crystal; functional; remark; result
rhombohedral SrCN2(01-12)/tetragonal CuInSe2(110); r2SCAN+rVV10; -; "work of separation 0.704 J/m²; shortest distance across 2.12 Å; interface dipole -2.28 eV"
hexagonal BN(0001)/trigonal CaCd2As2(0001), fit 2; r2SCAN+rVV10; -; "work of separation 0.386 J/m²; shortest distance across 2.88 Å; interface dipole -0.620 eV"
rhombohedral Al2O3(11-23) covered by orthorhombic MoO3(100); r2SCAN+rVV10 with HSE06 band edges; -; "valence offset (film less substrate) -1.34 eV; conduction offset (film less substrate) -6.33 eV"
Zr in Cu; r²SCAN; -; "slope of the stacking-fault energy -1.70 mJ/m² per at.%; stacking-fault energy of the pure metal 51.1 mJ/m²; volume added per dissolved atom 11.8 Å³"
cubic Al(100)/orthorhombic Co2Si(101), fit 4; r2SCAN+rVV10; -; "work of separation 3.98 J/m²; shortest distance across 2.23 Å; contact potential -0.639 eV"
Pnma Na2S5(011) on P2/c InTaO4(110); r2SCAN+rVV10; -; "work of separation 0.453 J/m²; shortest distance across 2.33 Å; interface dipole -0.812 eV"
GaN–amorphous Mg0.7Zr0.3O1.3 interface; r²SCAN; a learned potential made the glass; "insulator density 3.92 g/cm³; insulator's optical permittivity 3.46"
cubic NbFeSb(110) covered by orthorhombic CaPtO3(110); r2SCAN+rVV10 with HSE06 band edges; -; "valence offset (film less substrate) -0.340 eV; conduction offset (film less substrate) 1.51 eV"
tetragonal Ba4Sb2O(001) covered by cubic SrO(100), fit 2; r2SCAN+rVV10 with HSE06 band edges; -; "valence offset (film less substrate) -2.88 eV; conduction offset (film less substrate) 0.943 eV"
monolayer BiOCl on HfN(100); r2SCAN+rVV10; -; "unrelaxed work of separation 1.07 J/m²; spacing 2.70 Å; work function of the contact 2.25 eV; change of vacuum level on adding the sheet 1.65 eV"
cubic TlBr(110)/cubic BaSnO3(100), fit 3; r2SCAN+rVV10; -; "work of separation 0.600 J/m²; shortest distance across 2.68 Å; interface dipole 0.202 eV"
hexagonal Ho(10-11)/cubic KBr(110); r2SCAN+rVV10; this method failed a lab check: work of separation; work of separation 0.607 J/m²